DFT results

interstitial O at the metastable form of the coincidence interface of Al3Sc(111) with N-terminated wurtzite AlN(000-1), most stable site, one solute atom per 1.16 nm², matched at 4:13 surface cells, rotated by 13.9°, AlN strained by 3.2% and 3.2% / r²SCAN (remark: an idealized interface, with no sites tried inside the AlN; the clean interface may be only metastable) / r_min(O–Al) measured from the solute: 1.95 Å / r_min(O–Sc) measured from the solute: 2.04 Å / Bader charge of the O solute: -1.56 e / Voronoi cell volume of the O solute: 13.0 Å^3
interstitial O at the Σ5 (310)[001] symmetric tilt grain boundary in CsCl-type NiAl, most stable site, one solute atom per 0.78 nm² / r²SCAN / r_min(O–Al) measured from the solute: 1.78 Å / Voronoi cell volume of the O solute: 10.7 Å^3
interstitial O at the metastable form of the coincidence interface of Al-terminated θ-CuAl2(001) with Ta-terminated WC-type TaN(0001), most stable site, one solute atom per 1.08 nm², matched at 3:15 surface cells, rotated by 15°, TaN strained by 0.1% and -3.7% / r²SCAN (remark: an idealized interface, with no sites tried inside the TaN; the clean interface may be only metastable) / r_min(O–Al) measured from the solute: 1.80 Å / Voronoi cell volume of the O solute: 12.9 Å^3
interstitial O at the Σ11 (113)[1-10] symmetric tilt grain boundary in L12 Al3Sc, most stable site, one solute atom per 1.11 nm² / r²SCAN / r_min(O–Al) measured from the solute: 1.83 Å / r_min(O–Sc) measured from the solute: 2.12 Å / Bader charge of the O solute: -1.76 e / Voronoi cell volume of the O solute: 11.2 Å^3
interstitial O at the (211) twin boundary in θ-CuAl2, most stable site, one solute atom per 0.74 nm² / r²SCAN / r_min(O–Al) measured from the solute: 1.85 Å / Voronoi cell volume of the O solute: 11.0 Å^3
interstitial O at the coincidence interface of Al-terminated θ-CuAl2(001) with TiN(001), most stable site, one solute atom per 0.72 nm², matched at 1:4 surface cells, rotated by 0°, TiN strained by 0.3% and 0.3% / r²SCAN (remark: an idealized interface, with no sites tried inside the TiN) / r_min(O–Al) measured from the solute: 1.89 Å / r_min(O–Ti) measured from the solute: 2.02 Å / Bader charge of the O solute: -1.75 e / Voronoi cell volume of the O solute: 10.4 Å^3
O interstitial solute at the Sigma 5 (310) symmetric tilt grain boundary with tilt axis [001] in CsCl-type RuAl, most stable site, one solute atom per 0.84 nm² / r²SCAN / r_min(O–Al) measured from the solute: 1.77 Å / r_min(O–Ru) measured from the solute: 2.24 Å / Bader charge of the O solute: -1.71 e / Voronoi cell volume of the O solute: 10.2 Å^3